Compound & Space group & Method & Mean distance between the chromium site and the 14 closest atoms [angstrom] \\
\hline
TaW$_{2}$Ti$_{4}$Cr$_{2}$ & C2/m & DFT (r2SCAN) & 2.869 \\